Calculations on the reaction O-SiHMe2* + O3 → O-SiMe2(OOOH)* (oxidant's insertion; following O-H* + SiH2Me2 → O-SiHMe2* + H2; the grafted Si is bonded to one O of the surface) on α-cristobalite SiO2(101) with 4.9 single silanols per nm² (1.63 nm² cell) with transition-state theory on HSE06-D3(BJ)//r2SCAN+rVV10 (remark: not checked against measurements; one determinant describes ozone poorly) yield a log10 of the number of barrier crossings per second per free site from the gas at 1 Torr, 100 °C of 2.8, a log10 of the number of barrier crossings per second per free site from the gas at 1 Torr, 200 °C of 2.7, a log10 of the number of barrier crossings per second per free site from the gas at 1 Torr, 300 °C of 2.6, a log10 of the number of barrier crossings per second per free site from the gas at 1 Torr, 400 °C of 2.6, a log10 k_ads→TS (k in s⁻¹) at 100 °C of 9.9 and a log10 k_ads→TS (k in s⁻¹) at 200 °C of 10.3.
With harmonic transition-state theory on r2SCAN+rVV10//rev-vdW-DF2, we obtain for Ir(acac)(CO)₂* → Ir(acac)(CO)* + CO* on Ir(211) (H precoverage 5.5 nm⁻²) (1.82 nm² cell, acac: acetylacetonate) (remark: the same calculation in rev-vdW-DF2 missed its lab check on clean surfaces' barriers; may be too fast, as any rise to the separated fragments isn't counted) a common logarithm of the reaction probability per surface collision from the gas phase at 300 °C, layer blocking not included of 0.0.
Calculations on the etch step (*Si)2SiBr2 + Br2(g) → (*Si)SiBr3 + *SiBr (Br2 breaking the Si-Si back bond; once the site has reacted with 1 HBr) on Si(111) terminated with one H per outermost Si atom (1.15 nm^2 surface supercell) with RPBE//r2SCAN+rVV10 (remark: not checked against measurements) yield a reactant adsorption energy before reaction (negative means binding) of 0.06 eV.
Calculations on a freestanding (001)-oriented ZrO₂ thin film 6 cation layers thick, cut from the ferroelectric orthorhombic Pca2_1 phase (polar c direction, each 53 Å² 1×2 cell carrying 2 OH⁻ on its positive polar surface and as many H⁺ on its negative one, with 1 Ce in place of Zr in the outermost cation plane on the negative side) with r2SCAN on r2SCAN+rVV10 geometries (remark: not checked against measurements) yield a solution energy per Ce, taking up fluorite CeO₂ and giving off monoclinic ZrO₂ of -0.264 eV per Ce.